Calculated properties

r2SCAN run on (10-10) trigonal Y3AsS2 surface (P-3m1, no. 164), slab thickness = 3.4 Å finished: surface energy σ = 1.21 J/m^2
optPBE-vdW run on (11-20) trigonal Ga2ZnPd2Y surface (P-3m1, no. 164), slab thickness = 8.5 Å (remark: doubtful: it includes the strain energy of another functional's geometry) finished: surface energy σ = 1.22 J/m^2
r2SCAN run on YBO2Se (Cmc21), (100) surface, 8.4 Å film finished: surface energy σ = 0.48 J/m^2
r2SCAN+rVV10 run on (001) orthorhombic NiScMg surface (Cmcm, no. 63), slab thickness = 7.5 Å finished: surface energy σ = 1.53 J/m^2
HSE06 run on (110) orthorhombic Hf4O surface (Fdd2, no. 43), slab thickness = 14.9 Å (remark: doubtful: it includes the strain energy of another functional's geometry) finished: surface energy σ = 2.27 J/m^2
r2SCAN+D3(BJ)-ATM run on Cd2ZnTe3 (Cc), (010) surface, 20.2 Å film (remark: doubtful: it includes the strain energy of another functional's geometry) finished: surface energy σ = 0.38 J/m^2
HSE06 run on (10-10) hexagonal Ga3PdRh2Sc3 surface (P-62m, no. 189), slab thickness = 12.4 Å (remark: doubtful: it includes the strain energy of another functional's geometry) finished: surface energy σ = 1.77 J/m^2
r2SCAN run on (110) cubic ZnCa surface (Pm-3m, no. 221), slab thickness = 10.2 Å finished: surface energy σ = 0.71 J/m^2
PBEsol run on (10-10) hexagonal Ag5Pt surface (P-62m, no. 189), slab thickness = 4.3 Å finished: surface energy σ = 1.19 J/m^2
r2SCAN run on (100) tetragonal InPd2La2 surface (P4/mbm, no. 127), slab thickness = 3.9 Å finished: surface energy σ = 1.15 J/m^2
MACE-MPA-0 (machine-learned potential) run on (010) monoclinic Ta2Mn2O7 surface (C2/m, no. 12), slab thickness = 8.9 Å (remark: not the ground state) finished: surface energy σ = 0.69 J/m^2
MACE-MPA-0 (machine-learned potential) run on (100) tetragonal AgPrSb2 surface (P4/nmm, no. 129), slab thickness = 6.5 Å finished: surface energy σ = 0.89 J/m^2
r2SCAN+rVV10 run on MgLaZnIn2 (I-4m2), (100) surface, 6.7 Å film finished: surface energy σ = 1.16 J/m^2
r2SCAN run on Rb2TiBr4I2 (C2/m), (110) surface, 12.4 Å film finished: surface energy σ = 0.07 J/m^2
BEEF-vdW run on (11-20) rhombohedral TlAsTe2 surface (R3m, no. 160), slab thickness = 10.4 Å (remark: doubtful: it includes the strain energy of another functional's geometry) finished: surface energy σ = 0.22 J/m^2
r2SCAN+SOC run on Zr3NbN3 (Cmcm), (001) surface, 4.6 Å film (remark: doubtful: it includes the strain energy of another functional's geometry) finished: surface energy σ = 1.68 J/m^2